Relaxed structures from a DFT study of HfHCpN adsorbed on Hf/N-terminated HfN(100)

They can include metastable forms and reference structures, such as a clean host or a free molecule. Learned potentials proposed many of the starting structures, and made any amorphous part.

A slab (C5H6Hf41N41), relaxed in rev-vdW-DF2 with the first 40 atoms held:
93
Lattice="10.1277 0 0 0 10.1277 0 0 0 25" pbc="T T F"
N 0.01 0 6
Hf 5.074 0 6
N 3.048 1.013 6
Hf 8.112 1.013 6
Hf 1.023 2.026 6
N 6.087 2.026 6
Hf 4.061 3.038 6
N 9.125 3.038 6
N 2.035 4.051 6
Hf 7.099 4.051 6
Hf 0.01 5.064 6
N 5.074 5.064 6
Hf 3.048 6.077 6
N 8.112 6.077 6
N 1.023 7.089 6
Hf 6.087 7.089 6
N 4.061 8.102 6
Hf 9.125 8.102 6
Hf 2.035 9.115 6
N 7.099 9.115 6
Hf 0.01 0 8.265
N 5.074 0 8.265
Hf 3.048 1.013 8.265
N 8.112 1.013 8.265
N 1.023 2.026 8.265
Hf 6.087 2.026 8.265
N 4.061 3.038 8.265
Hf 9.125 3.038 8.265
Hf 2.035 4.051 8.265
N 7.099 4.051 8.265
N 0.01 5.064 8.265
Hf 5.074 5.064 8.265
N 3.048 6.077 8.265
Hf 8.112 6.077 8.265
Hf 1.023 7.089 8.265
N 6.087 7.089 8.265
Hf 4.061 8.102 8.265
N 9.125 8.102 8.265
N 2.035 9.115 8.265
Hf 7.099 9.115 8.265
Hf 5.071 0.018 10.526
Hf 8.1 1.019 10.533
Hf 1.053 2.05 10.516
Hf 7.074 4.047 10.529
Hf 0.035 5.047 10.512
N 5.07 5.064 10.547
Hf 3.048 6.033 10.526
Hf 6.075 7.074 10.518
Hf 9.124 8.097 10.51
Hf 2.043 9.12 10.516
N 7.098 9.108 10.542
N 0.011 0.007 10.562
N 3.05 1.019 10.582
N 6.074 2.033 10.56
Hf 4.049 3.048 10.614
N 9.126 3.038 10.555
N 2.036 4.047 10.588
N 8.12 6.069 10.558
N 1.026 7.086 10.564
N 4.06 8.093 10.562
Hf 9.109 3.028 12.694
Hf 8.119 6.084 12.698
Hf 1.019 7.113 12.704
Hf 4.063 8.102 12.698
Hf 7.102 9.095 12.69
Hf 10.119 10.119 12.706
Hf 3.028 0.955 12.769
N 0.992 2.006 12.762
Hf 6.15 1.976 12.754
N 7.12 4.051 12.815
Hf 5.111 5.105 12.799
N 10.109 5.075 12.805
N 3.033 6.099 12.768
N 6.087 7.096 12.843
N 9.122 8.093 12.847
N 5.081 10.106 12.819
N 8.134 0.998 12.859
N 4.085 3.036 12.86
N 2.032 9.107 12.854
Hf 1.95 4.072 13.094
H 5.006 4.798 14.793
H 6.955 1.274 15.036
N 2.258 3.877 15.03
Hf 4.03 3.148 15.065
H 4.633 0.007 15.637
C 6.138 1.678 15.646
C 4.944 0.975 16.022
H 7.027 3.582 16.421
C 6.234 2.838 16.465
C 4.322 1.708 17.065
C 5.118 2.866 17.329
H 3.399 1.437 17.574
H 4.901 3.635 18.068

A slab (C5H6Hf41N41), relaxed in rev-vdW-DF2 with the first 40 atoms held:
93
Lattice="10.1277 0 0 0 10.1277 0 0 0 25" pbc="T T F"
N 0.01 0 6
Hf 5.074 0 6
N 3.048 1.013 6
Hf 8.112 1.013 6
Hf 1.023 2.026 6
N 6.087 2.026 6
Hf 4.061 3.038 6
N 9.125 3.038 6
N 2.035 4.051 6
Hf 7.099 4.051 6
Hf 0.01 5.064 6
N 5.074 5.064 6
Hf 3.048 6.077 6
N 8.112 6.077 6
N 1.023 7.089 6
Hf 6.087 7.089 6
N 4.061 8.102 6
Hf 9.125 8.102 6
Hf 2.035 9.115 6
N 7.099 9.115 6
Hf 0.01 0 8.265
N 5.074 0 8.265
Hf 3.048 1.013 8.265
N 8.112 1.013 8.265
N 1.023 2.026 8.265
Hf 6.087 2.026 8.265
N 4.061 3.038 8.265
Hf 9.125 3.038 8.265
Hf 2.035 4.051 8.265
N 7.099 4.051 8.265
N 0.01 5.064 8.265
Hf 5.074 5.064 8.265
N 3.048 6.077 8.265
Hf 8.112 6.077 8.265
Hf 1.023 7.089 8.265
N 6.087 7.089 8.265
Hf 4.061 8.102 8.265
N 9.125 8.102 8.265
N 2.035 9.115 8.265
Hf 7.099 9.115 8.265
Hf 5.059 0.012 10.518
N 3.048 1.017 10.547
Hf 8.13 1.016 10.526
Hf 4.017 3.039 10.526
Hf 7.105 4.044 10.516
Hf 0.034 5.034 10.516
Hf 3.031 6.052 10.512
Hf 6.082 7.091 10.51
Hf 9.131 8.114 10.533
Hf 2.032 9.141 10.529
N 7.093 9.116 10.542
N 0.017 0.012 10.56
Hf 1.032 2.037 10.614
N 6.077 2.026 10.562
N 9.131 3.037 10.582
N 2.032 4.05 10.588
N 5.071 5.061 10.564
N 8.119 6.075 10.562
N 1.022 7.088 10.555
N 4.053 8.094 10.558
Hf 6.086 2.023 12.698
Hf 5.097 5.068 12.704
Hf 8.103 6.096 12.706
Hf 1.012 7.105 12.694
Hf 4.068 8.095 12.698
Hf 7.08 9.112 12.69
N 5.08 0 12.843
Hf 3.09 0.976 12.798
N 8.09 1.006 12.819
N 4.083 3.054 12.768
Hf 9.067 3.059 12.77
N 10.119 5.095 12.761
N 3.06 6.106 12.805
N 6.077 7.092 12.847
N 2.035 9.095 12.815
Hf 10.087 10.065 12.754
N 1.02 2.002 12.86
N 7.092 4.055 12.854
N 9.11 8.081 12.858
Hf 2.056 4.137 13.094
H 2.782 1.08 14.793
N 1.861 3.828 15.03
H 9.375 9.266 15.036
Hf 1.133 2.057 15.065
H 8.121 1.464 15.649
C 9.785 10.079 15.647
C 9.089 1.148 16.028
H 1.56 9.18 16.412
C 0.82 9.976 16.461
C 9.83 1.765 17.07
C 0.857 0.963 17.327
H 9.565 2.687 17.582
H 1.63 1.175 18.063

A slab (C5H6Hf41N41), relaxed in rev-vdW-DF2 with the first 40 atoms held:
93
Lattice="10.1277 0 0 0 10.1277 0 0 0 25" pbc="T T F"
N 0.01 0 6
Hf 5.074 0 6
N 3.048 1.013 6
Hf 8.112 1.013 6
Hf 1.023 2.026 6
N 6.087 2.026 6
Hf 4.061 3.038 6
N 9.125 3.038 6
N 2.035 4.051 6
Hf 7.099 4.051 6
Hf 0.01 5.064 6
N 5.074 5.064 6
Hf 3.048 6.077 6
N 8.112 6.077 6
N 1.023 7.089 6
Hf 6.087 7.089 6
N 4.061 8.102 6
Hf 9.125 8.102 6
Hf 2.035 9.115 6
N 7.099 9.115 6
Hf 0.01 0 8.265
N 5.074 0 8.265
Hf 3.048 1.013 8.265
N 8.112 1.013 8.265
N 1.023 2.026 8.265
Hf 6.087 2.026 8.265
N 4.061 3.038 8.265
Hf 9.125 3.038 8.265
Hf 2.035 4.051 8.265
N 7.099 4.051 8.265
N 0.01 5.064 8.265
Hf 5.074 5.064 8.265
N 3.048 6.077 8.265
Hf 8.112 6.077 8.265
Hf 1.023 7.089 8.265
N 6.087 7.089 8.265
Hf 4.061 8.102 8.265
N 9.125 8.102 8.265
N 2.035 9.115 8.265
Hf 7.099 9.115 8.265
Hf 8.107 0.978 10.518
Hf 1.015 2.019 10.518
Hf 4.062 3.039 10.511
N 2.032 4.051 10.546
Hf 7.111 4.066 10.516
Hf -0.001 5.09 10.53
Hf 3.039 6.088 10.535
N 8.113 6.079 10.546
Hf 6.125 7.113 10.524
Hf 2.02 9.108 10.524
Hf 5.1 10.114 10.51
N 3.057 1.009 10.56
N 6.089 2.028 10.56
N 9.124 3.034 10.564
N 5.077 5.075 10.559
N 1.011 7.096 10.562
N 4.07 8.103 10.554
Hf 9.111 8.107 10.614
N 7.103 9.117 10.586
N 0.004 10.122 10.583
Hf 3.057 1.028 12.7
Hf 6.081 2.058 12.698
Hf 9.131 3.042 12.702
Hf 2.039 4.038 12.697
Hf 5.056 5.062 12.701
Hf 4.058 8.102 12.692
N 5.05 0.022 12.803
Hf 0.045 0.051 12.771
N 8.107 1.053 12.767
N 4.062 3.038 12.848
N 7.096 4.046 12.836
N 0.028 5.051 12.818
Hf 8.099 6.023 12.797
Hf 1.096 7.059 12.756
N 6.062 7.089 12.765
N 2.056 9.127 12.814
N 1.022 2.034 12.861
N 3.076 6.073 12.859
N 9.138 8.083 12.858
Hf 7.035 9.177 13.095
H 8.281 6.293 14.789
H 2.131 6.8 15.039
N 7.373 9.042 15.03
Hf 9.018 8.06 15.065
C 1.321 7.222 15.646
H 1.788 9.421 15.644
C 1.187 8.599 16.026
H 0.297 5.382 16.411
C 0.436 6.46 16.461
C 0.225 8.669 17.067
C 9.885 7.344 17.327
H 10.03 9.573 17.577
H 9.133 7.066 18.063
